First-principles data

compound, case, method, remark, result
"Si(100)-(2×1), with one F on each dimer atom", "surface F atom (bonded to Hf of the adsorbate; 0.7 Å above the adsorbate-free surface's top heavy atom) beside reacted HfCp(NMe2)3 (split into C9H17FHfN2 (with F from the slab, with no bond to the surface) and C2H6N (on Si)), coverage 0.85 per nm²", HSE06 ΔSCF on r2SCAN+rVV10 geometries, "its lab check passed, but had no case like this; other products may be lower", "F 1s core-level binding energy (CLBE, from the surface's pre-adsorption vacuum level, aligned to one measured peak) 689.83 eV"
bare In0.5Ga0.5As(110), "F atom (bonded to 2 In of the surface) of reacted ClF3 (split into Cl (on As and In), F (on Ga), F (on In) and F (on Ga and In)), coverage 0.69 per nm²", HSE06 ΔSCF on r2SCAN+rVV10 geometries, "its lab check passed, but had no case like this; the alloy is an ordered stand-in; other products may be lower", "F 1s core-level binding energy (CLBE, from the surface's pre-adsorption vacuum level, aligned to one measured peak) 688.85 eV"
β-Si3N4(0001) with 6.0 F and 6.0 NH per nm², "surface F atom (bonded to Si, and to Hf of the adsorbate; 0.1 Å below the adsorbate-free surface's top heavy atom) beside intact adsorbed HfF4, adsorbed at an areal density of 0.67/nm²", r2SCAN ΔSCF on r2SCAN+rVV10 geometries, "its lab check passed, but had no case like this", "F 1s core-level binding energy (CLBE, from the surface's pre-adsorption vacuum level, aligned to one measured peak) 692.85 eV"
hydroxyl-terminated MgO(111) with 13.1 bridging OH groups per square nanometer, "F atom (in F5W; bonded to W; accepting 2 H bonds from O; one of 5 alike) of reacted WF6 (split into F5OW (with O from the slab, with no bond to the surface) and F (on Mg)), adsorbed at an areal density of 1.09/nm²", HSE06 ΔSCF on r2SCAN+rVV10 geometries, "its lab check passed, but had no case like this; other products may be lower", "F 1s core-level binding energy (CLBE, from the surface's pre-adsorption vacuum level, aligned to one measured peak) 687.87 eV"
clean (101)-oriented anatase-type TiO2 surface, "F atom (bonded to Si, and to Ti of the surface; one of 2 alike) of intact adsorbed SiF4, adsorbed at an areal density of 0.86/nm²", PBEsol ΔSCF on r2SCAN+rVV10 geometries, "its lab check passed, but had no case like this; at best metastable, as a reacted form is lower", "F 1s core-level binding energy (CLBE, from the surface's pre-adsorption vacuum level, aligned to one measured peak) 691.25 eV"
bare monoclinic HfO2(001), "F atom (bonded to N; one of 2 alike) of intact adsorbed NF3, coverage 0.95 per nm²", HSE06 ΔSCF on r2SCAN+rVV10 geometries, "its lab check passed, but had no case like this; the surface is metastable, as it has a lower form; at best metastable, as a reacted form is lower; less sure, as electrons probably drifted into a level that the hole pulls down", "F 1s core-level binding energy (CLBE, from the surface's pre-adsorption vacuum level, aligned to one measured peak) 694.75 eV"
cation-terminated In0.5Ga0.5As(001)/Al2O3 heterostructure, added F atom (bonded to 1 Ga at 1.87 Å and 1 Al at 2.10 Å with an angle of 120°; 0.5 Å into the amorphous Al2O3 from the interface) at a Ga dangling bond (backed by two As and one O) with added F (charge 0; at the interface) in a stack, r2SCAN ΔSCF on HSE06 geometries, atoms' shifts narrowly missed their lab check; one small model of the interface; the alloy is an ordered stand-in, "F 1s core-level energy below the In0.5Ga0.5As valence band maximum, with one-point calibration to experiment 684.05 eV"
Si0.5Ge0.5(100)-(2×1):H with one H per dimer atom, "F atom (in F3S; bonded to S; F-S 1.75 Å; one of 2 alike) of reacted SF4 (split into F3S (on Ge) and F (on Si)), adsorbed at an areal density of 0.82/nm²", PBEsol ΔSCF on r2SCAN+rVV10 geometries, "its lab check passed, but had no case like this; one random arrangement of the alloy; other products may be lower", "F 1s core-level binding energy (CLBE, from the surface's pre-adsorption vacuum level, aligned to one measured peak) 688.82 eV"
bare alpha-Al2O3 (0001), "F atom (bonded to Al of the surface; F-surface Al 1.66 Å) of the adsorbed product of the step WF5* → WF4* + F* (earlier: WF6 dissociates at its bond to F), adsorbed at an areal density of 0.73/nm²", HSE06 ΔSCF on r2SCAN+rVV10 geometries, "its lab check passed, but had no case like this; the product may have lower forms", "F 1s core-level binding energy (CLBE, from the surface's pre-adsorption vacuum level, aligned to one measured peak) 688.41 eV"
hydroxyl-covered monoclinic ZrO2(-111) with a bridging OH density of 4.5 × 10¹⁴ cm⁻², "F atom (bonded to C, and to Zr of the surface) of intact adsorbed hexafluorobutadiene, adsorbed at an areal density of 0.75/nm²", HSE06 ΔSCF on r2SCAN+rVV10 geometries, "its lab check passed, but had no case like this", "F 1s core-level binding energy (CLBE, from the surface's pre-adsorption vacuum level, aligned to one measured peak) 691.43 eV"